elemental rhodium [No. 166], (0001) slab, 6.5 Å film | r2SCAN | work function: 5.05 eV [experiment: Rh (Fm-3m): work function = 4.98 eV (thermionic)]